First-principles data

Task: estimate the PET-OMat-S (machine-learned potential) result for Al₂B₃As₃Sb₂ (Imm2, no. 44) (remark: without LO-TO splitting).
Answer: ω_max(Γ) 588 cm-1

Task: estimate the r2SCAN meta-GGA result for La₄AsPTe₂ (Pmm2, no. 25) (-1% biaxial strain in the (001) plane).
Answer: unit cell dimension a 4.352 angstrom, b-axis length 6.257 angstrom, lattice parameter c 9.147 angstrom, mass density 6.112 g/cm3, average nearest-neighbor distance 3.024 angstrom and minimum distance from As to its nearest neighbors 2.992 angstrom

Q: What does HSE06 hybrid DFT give for NbAs (I4₁md, no. 109) (+0.75% shear strain between [100] and [001])?
A: The strain energy is 0.171 meV per atom and the tangential stress is 0.502 GPa.

Q: What does HSE06+D3 give for C6H6AlIO2 (P-1) (at 1 GPa)?
A: The unit cell dimension a is 5.170 angstrom, the b-axis length is 7.633 angstrom, the lattice parameter c is 9.752 angstrom, the mass density is 2.381 g/cm3, the average nearest-neighbor distance is 1.200 angstrom and the minimum distance from Al to its nearest neighbors is 1.705 angstrom.

Task: estimate the DFT (PBEsol) result for DyCu₂Ga₂ (I4/mmm, no. 139) (on the lattice of DyCu2Si2) (remark: doubtful: the run may have ended in a false, metastable or unconverged electronic or spin state).
Answer: N(E) within ~0.2 eV of EF 2.071 states/eV per atom and spin polarisation in the vicinity of the Fermi level -74.46 %

Q: What does r2SCAN+rVV10 give for Na₂Sc₂As₂O (I4/mmm, no. 139)?
A: The formation enthalpy is -1.73 eV per atom.

Task: estimate the LAK result for Ag2CaCl4 (C2/m) (on the lattice of Ag2CaBr4).
Answer: theoretical bandgap energy 2.91 eV

Task: estimate the CHGNet 0.3.0 (machine-learned potential) result for NaAgCdSeS (P3m1) (+1.5% uniaxial strain along [1-100]).
Answer: strain energy 0.010 meV per atom and uniaxial tensile stress (negative in compression) 0.106 GPa

Task: estimate the OFR2 result for CaYB₂S₆ (R3̄, no. 148).
Answer: atomic volume 22.2 Å3/atom

Task: estimate the TM result for Mg₂AlVO₆ (R3, no. 146).
Answer: atomic volume 9.6 Å3/atom

Task: estimate the r2SCAN meta-GGA result for Ge₃C₂ (I4̄m2, no. 119) (remark: doubtful).
Answer: N(E) within ~0.2 eV of EF 0.308 states/eV per atom

Task: estimate the GFN1-xTB (tight binding) result for TaSi₅CGe₅ (P3m1, no. 156).
Answer: atomic volume 20.1 Å3/atom

Task: estimate the DFT (PBEsol) result for Co₅Cu₂ (C2/m, no. 12).
Answer: mass density 9.409 g/cm3, average nearest-neighbor distance 2.439 angstrom, unit cell dimension a 7.777 angstrom, b-axis length 3.501 angstrom, lattice parameter c 5.524 angstrom and conventional-cell β 98.28 deg

Task: estimate the HSE06 hybrid DFT result for Sn₂Cd₃Se₃Te₂ (R3̄m, no. 166) (on the lattice of Sn2Ge3Se3Te2).
Answer: theoretical bandgap energy 0.00 eV

Task: estimate the rMS-RPBEl result for LiCoC₂O₆ (R3̄, no. 148).
Answer: orientationally averaged effective hole mass (harmonic average) 3.260 m0

Task: estimate the PET-OMat-S (machine-learned potential) result for Au₅AgSb (P4/mmm, no. 123) (-1.5% biaxial strain in the (100) plane).
Answer: atomic volume 20.1 Å3/atom